First-principles data

At the r²SCAN level, a (001) film of RhPt2Bi4 (about 12 Å thick (on the ordered crystal's own axes), with Sn for the outermost Bi) shows an electronic density of states near the Fermi level (within about 0.2 eV) of 0.518 states/eV per atom.

At the MACE-MPA-0 (machine-learned potential) level, Hf4V3Fe3W2 intermetallic [R-3m] shows a shear modulus (VRH average) of 62.35 GPa, an E_Hill of 166.6 GPa, a C11 of 255.4 GPa, a C12 of 112.0 GPa, a C13 of 130.8 GPa and a C33 of 270.2 GPa.

According to HSE06, a nitrogen substitutional on oxygen (N_O) (site 5 of 7) in BaH2SiP4O14 [P-1] (3.57% N doping) has a calculated largest gap near EF of 4.006 eV, a calculated occupied-unoccupied gap of 3.801 eV and a total spin moment per cell of 1 Bohr magnetons.

According to PBEsol, a zinc substitutional on thallium (Zn_Tl) (6-fold site) in cesium thallium bromide (Cs2Tl3Br5) [C2/m] (on 1 of 9 sublattice sites) has a total spin moment per cell of 1 Bohr magnetons and a largest local spin magnetic moment μ_spin of 0.124 Bohr magnetons.

At the rev-vdW-DF2 level, a gallium substitutional on boron (Ga_B) in magnesium boride (Mg2B) [P-3m1] (on 1 of 18 sublattice sites) shows an electronic density of states near the Fermi level (within about 0.4 eV) of 0.286 states/eV per atom.

According to PBEsol, a (001)-oriented surface of Pb3SeTe2 [Immm] (6.7-Å-thick slab) has a work function φ of 4.56 eV.

According to HSE06, an atomically thin sheet of InGa3Se3S has an E_vac − E_VBM of 6.41 eV.

At the MS1 level, a (010)-oriented surface of cesium indium bromide (CsInBr3) [P-1] (15.0-Å-thick slab) (remark: doubtful: it includes the strain energy of another functional's geometry) shows a γ_surf of 0.10 J/m².

At the vdW-DF3-opt1 level, Y substituting for Ca in Ca2Pd3Zn [R-3m] (1 in 8) shows an electronic density of states near the Fermi level (within about 0.4 eV) of 0.376 states/eV per atom.

According to r²SCAN+SOC, tantalum niobium carbide (Ta2Nb2C3) [R-3m] has an electronic density of states near the Fermi level (within about 0.2 eV) of 0.269 states/eV per atom.

According to GW (G0W0@r²SCAN), a gallium substitutional on boron (Ga_B) in LiCa4B3N6 [Im-3m] (on 1 of 6 sublattice sites) has a calculated largest gap near EF of 3.267 eV and a calculated occupied-unoccupied gap of 3.267 eV.

According to PET-OMat-S (machine-learned potential), Pd3NiSiGe3 [Pm] has a K0 of 130 GPa.